YSc2InN4 (#10) by PBE → lowest q = 0 optical phonon frequency ν_opt (minus sign if imaginary) 108.6 1/cm
Zr2Ni8AgGa (#160) by SevenNet-l3i5 (machine-learned potential) → lowest q = 0 optical phonon frequency ν_opt (minus sign if imaginary) 47.15 1/cm
Ga5Al2NAs6 (#8) by GFN1-xTB (tight binding) (remark: doubtful) → lowest q = 0 optical phonon frequency ν_opt (minus sign if imaginary) 26.55 1/cm
CoPtNi2 (#47) by EAM (force field) → lowest q = 0 optical phonon frequency ν_opt (minus sign if imaginary) 89.67 1/cm
Ge3Si2C (#119) by PBE → lowest q = 0 optical phonon frequency ν_opt (minus sign if imaginary) 93.71 1/cm
ordered Hg0.75Zn0.25Te (#115), +2.4% (001) biaxial strain by Stillinger-Weber (force field) → lowest q = 0 optical phonon frequency ν_opt (minus sign if imaginary) 34.79 1/cm
ScV2N2I (#187) by PET-MAD-S 1.6 (machine-learned potential) → lowest q = 0 optical phonon frequency ν_opt (minus sign if imaginary) 53.74 1/cm
RbIn3Se2 (#164), lattice fixed to that of RbAu3Se2 by PBEsol → lowest q = 0 optical phonon frequency ν_opt (minus sign if imaginary) -99.84 1/cm
PtS (P42/mmc) by GFN1-xTB (tight binding) (remark: doubtful: it relaxed to a cell whose proportions differ from the given one's by over 8%) → lowest q = 0 optical phonon frequency ν_opt (minus sign if imaginary) 75.97 1/cm
WMo3N4 (C2/m) by PET-OMAD-S (machine-learned potential) → lowest q = 0 optical phonon frequency ν_opt (minus sign if imaginary) -72.07 1/cm
wurtzite CuCl (P63mc), +1.6% uniaxial strain along [1-100], other dimensions held by revPBE → lowest q = 0 optical phonon frequency ν_opt (minus sign if imaginary) 25.61 1/cm
B3Sb2As (#44), +1.5% (001) biaxial strain by PBEsol → lowest q = 0 optical phonon frequency ν_opt (minus sign if imaginary) 123.3 1/cm
InWO3 (#221), uniaxial strain ε = +0.75% along [001] by PBEsol → lowest q = 0 optical phonon frequency ν_opt (minus sign if imaginary) 96.87 1/cm
ThAu2Al2 (#129) by r2SCAN → lowest q = 0 optical phonon frequency ν_opt (minus sign if imaginary) 60.23 1/cm
WMoO4 (P-6m2), +0.5% uniaxial strain along [1-100] by LDA → lowest q = 0 optical phonon frequency ν_opt (minus sign if imaginary) 28.66 1/cm
Sn2N2S (#71) by SevenNet-l3i5 (machine-learned potential) → lowest q = 0 optical phonon frequency ν_opt (minus sign if imaginary) -101.8 1/cm
ScB2N3 (#193), lattice fixed to that of AlB2N3 by LDA → lowest q = 0 optical phonon frequency ν_opt (minus sign if imaginary) -277.1 1/cm
cubic perovskite KNbO3 by LAK → lowest q = 0 optical phonon frequency ν_opt (minus sign if imaginary) -280.5 1/cm
FeBr2 (#136) by PBE (remark: not the ground state) → lowest q = 0 optical phonon frequency ν_opt (minus sign if imaginary) 21.39 1/cm
WIr (#123) by PBE → lowest q = 0 optical phonon frequency ν_opt (minus sign if imaginary) 117.7 1/cm
Zr2CuZnSi4 (#115) by PET-OMAD-S (machine-learned potential) → lowest q = 0 optical phonon frequency ν_opt (minus sign if imaginary) 130.6 1/cm
Ga3AlN3Sb (#156) by PET-OMAD-S (machine-learned potential) → lowest q = 0 optical phonon frequency ν_opt (minus sign if imaginary) 24.97 1/cm
SnSeTe, two-dimensional structure, +1.2% in-plane biaxial strain by MACE-MPA-0 (machine-learned potential) → lowest q = 0 optical phonon frequency ν_opt (minus sign if imaginary) 94.22 1/cm
Cu2CdMnCl6 (#146) by MACE-MPA-0 (machine-learned potential) (remark: doubtful: it relaxed to a cell whose proportions differ from the given one's by over 8%) → lowest q = 0 optical phonon frequency ν_opt (minus sign if imaginary) 52.79 1/cm